- Ba$_{3}$Ce$_{2}$UN$_{6}$ in C2/m: hybrid DFT (HSE06) largest sphere-integrated U moment magnitude 0.90 μB
- Sc$_{8}$SiTe$_{4}$Se$_{3}$ in R$\bar{3}$m: DFT (r2SCAN) real permittivity ε′ at 633 nm 3.0, dielectric loss factor ε″ at 633 nm wavelength 8.0
- Cu$_{2}$C$_{3}$N$_{3}$H$_{3}$I$_{2}$ in Cmc2$_{1}$: DFT (r2SCAN) Cu 3d electron count per atom (filled states) 9.8, VBM-referenced center of mass of the occupied Cu 3d partial DOS -1.29 eV, C 2p electron count per atom (filled states) 2.2, VBM-referenced center of mass of the occupied C 2p partial DOS -7.72 eV, N 2p electron count per atom (filled states) 3.3, VBM-referenced center of mass of the occupied N 2p partial DOS -6.12 eV
- half-Heusler LuNiBi: DFT (r2SCAN) non-SOC r2SCAN band gap 0.21 eV
- BaCa$_{2}$Ag$_{4}$ in Immm: DFT (r2SCAN) spectral reflectance R(λ) at 450 nm 64 %, spectral reflectance R(λ) at 550 nm 66 %, spectral reflectance R(λ) at 633 nm 67 %, spectral reflectance R(λ) at 650 nm 68 %
- K$_{2}$AcPuS$_{4}$ in P2/m: r2SCAN+rVV10 shifted to the HSE06 gap calculated onset–gap separation (E$_{onset}$ − E$_{gap}$) 0.44 eV, energy at which direct absorption first reaches 10 per micrometre 3.86 eV, α$_{dir}$(589 nm) 0.00 per μm, limiting efficiency of a 0.5-micrometre-thick solar cell based on the direct absorption spectrum 6.3 %
- Ba$_{3}$InTi$_{2}$O$_{9}$ in P$\bar{3}$m1: DFT (r2SCAN) plasma frequency 1.32 eV, square root of the mean-square Fermi velocity 1.59 ×10⁵ m/s, interconnect figure of merit ρλ 48.2 ×10⁻¹⁶ Ω m², minimum plasma energy ħω_p 0.95 eV, max. plasma freq. 1.48 eV, best-axis ρλ 39.4 ×10⁻¹⁶ Ω m²
- Zr2CoRh in P21/m: DFT (r2SCAN) plasma frequency 2.25 eV, square root of the mean-square Fermi velocity 2.61 ×10⁵ m/s, interconnect figure of merit ρλ 26.8 ×10⁻¹⁶ Ω m², minimum plasma energy ħω_p 2.00 eV, max. plasma freq. 2.47 eV, best-axis ρλ 22.1 ×10⁻¹⁶ Ω m²
- Pd$_{8}$Ge$_{2}$Te in C2/m: DFT (r2SCAN) ε″ (interband, 3 eV) 11, ε″ (interband, 5 eV) 6.1
- Ca2ZnSb2 in Cmc21: r2SCAN+rVV10 shifted to the HSE06 gap n$_{a}$(589 nm) 4.19, refractive index n along [010] at λ = 589 nm 4.12, index of refraction for c-polarized light (589 nm) 3.93
- Sc$_{3}$Zr$_{5}$ in Cmmm: DFT (r2SCAN) DOS at the Fermi level 1.47 per eV per atom
- C18H18N4NiO6 in P-1: r2SCAN+rVV10 N$_{v}$ at 300 K 2.7e+20 per cm³, energy separation to the next valence band of the same spin 0.43 eV, E$_{VBM}$ − E$_{VBM}$(opposite spin) 0.19 eV
- C$_{15}$H$_{13}$F in Cc: r2SCAN+rVV10 electron effective mass 2.80 m_e
- Mg$_{4}$TeSe$_{3}$ in R3m: r2SCAN+rVV10 shear modulus G 16.0 GPa, Young modulus 43.1 GPa, Poisson's ratio 0.35, ρ 3.45 g/cm3, bulk modulus of elasticity 46.9 GPa, elastic anisotropy index Aᵁ 1.2
- NiInSb in F$\bar{4}$3m: DFT (r2SCAN) spectral reflectance R(λ) at 450 nm 54 %, spectral reflectance R(λ) at 550 nm 65 %, spectral reflectance R(λ) at 633 nm 63 %, spectral reflectance R(λ) at 650 nm 60 %
- Sr$_{2}$ScPt$_{3}$Ge$_{4}$ in P$\bar{4}$m2: DFT (r2SCAN) Fermi-level DOS projected onto Sr 4d orbitals (per eV per Sr atom) 0.27, Fermi-level DOS projected onto Sc 3d orbitals (per eV per Sc atom) 0.68, Fermi-level DOS projected onto Pt 5d orbitals (per eV per Pt atom) 0.33, Fermi-level DOS projected onto Ge 4s orbitals (per eV per Ge atom) 0.052, Fermi-level DOS projected onto Ge 4p orbitals (per eV per Ge atom) 0.45
- Y$_{4}$Pt in I4/m: DFT (r2SCAN) net spin moment 0.0 μ_B/atom
- Sr2Ag17 in R-3m: DFT (r2SCAN) (ρλ)_max (worst transport axis) 18.7 ×10⁻¹⁶ Ω m²
- FePt3 in Pmmn: DFT (r2SCAN) shear modulus G 67.0 GPa, Young modulus 184 GPa, Poisson's ratio 0.37, ρ 18.1 g/cm3, bulk modulus of elasticity 243 GPa, elastic anisotropy index Aᵁ 0.35 [lab value: FePt3 (isoferroplatinum, Pm-3m): density = 18.41 g/cm³ (calculated from X-ray cell)]
- La$_{2}$Rh$_{3}$Si in R$\bar{3}$m: DFT (r2SCAN) bare intraband plasma frequency ħω_p 4.47 eV, lowest unscreened intraband plasma energy over electric-field directions 4.00 eV, energy of the lowest plasmon mode 13.20 eV, α$_{s}$ (opaque sample) 43 %, T$_{lum}$ (film thickness 10 nm) 23 %, spectral width of the indefinite-permittivity range 0.00 eV
- CdUTiO$_{6}$ in P$\bar{3}$1c: DFT (r2SCAN) density-of-states mass of conduction electrons 18 m_e, effective density of states for electrons at T = 300 K 1.9e+21 per cm³, energy separation to the next conduction band 0.00 eV, effective mass (holes) 1.7 m_e, effective hole mass for density of states calculations 5.2 m_e, N$_{v}$ at 300 K 3e+20 per cm³
- BiBr2F in Immm: r2SCAN+rVV10 shifted to the HSE06 gap long-wavelength refractive index 2.16, electronic dielectric constant 4.68, refractive index n (λ = 589 nm) 2.28, double refraction at long wavelengths 0.555, birefringence Δn at 589 nm 0.666, Abbe number 13
- Sr$_{2}$AlSbSe$_{5}$ in Cmc2$_{1}$: r2SCAN+rVV10 effective mass of holes in the a direction 0.40 m_e, effective hole mass along the crystallographic c axis 0.69 m_e, hole effective mass along the b axis 1.8 m_e
- TlAg$_{2}$OsCl$_{8}$ in P$\bar{1}$, 189Os Mössbauer resonance: r2SCAN+rVV10 Os IS (vs. 189Ir source) 0.50 mm/s
- Ca$_{4}$Ti$_{3}$O$_{10}$ in Pbca: DFT (r2SCAN) second-order elastic constant C$_{44}$ 98.2 GPa, second-order elastic constant C$_{55}$ 97.6 GPa, second-order elastic constant C$_{66}$ 91.8 GPa
- Li$_{6}$CrO$_{5}$Br in I$\bar{4}$m2: r2SCAN+U net spin moment 0.1 μ_B/atom
- SrLa3O4Se3 in Amm2: DFT (r2SCAN) spectral reflectance R(λ) at 450 nm 26 %, spectral reflectance R(λ) at 550 nm 32 %, spectral reflectance R(λ) at 633 nm 33 %, spectral reflectance R(λ) at 650 nm 33 %
- LaCo$_{2}$GeB in I4mm: DFT (r2SCAN) average QTAIM atomic volume of La 21.1 Å³, average QTAIM atomic volume of Co 12.4 Å³, average QTAIM atomic volume of Ge 19.0 Å³, average QTAIM atomic volume of B 11.4 Å³
- LiSrCrF$_{6}$ in P312: r2SCAN+U calculated minimum direct band gap 4.25 eV
- BaLaBr5 in C2/c: r2SCAN+rVV10 shifted to the HSE06 gap RI at 589 nm (41° from the c axis) 1.98, refractive index n along [010] at λ = 589 nm 2.03, n (λ = 589 nm, E at 44° to a) 2.04
- LiMnGe$_{2}$O$_{6}$ in C2/c: r2SCAN+U Mn 3d electron count per atom (filled states) 4.9, VBM-referenced center of mass of the occupied Mn 3d partial DOS -3.32 eV, Ge 4s electron count per atom (filled states) 0.5, VBM-referenced center of mass of the occupied Ge 4s partial DOS -8.20 eV, Ge 4p electron count per atom (filled states) 1.0, VBM-referenced center of mass of the occupied Ge 4p partial DOS -5.03 eV
- YSc$_{5}$N$_{6}$ in C2/m: DFT (r2SCAN) dE_g/dP -8.9 meV/GPa, calculated volumetric deformation potential of the energy gap 1.80 eV, calculated rate of change of the minimum vertical gap with the natural logarithm of volume 2.11 eV, bulk modulus of elasticity 202 GPa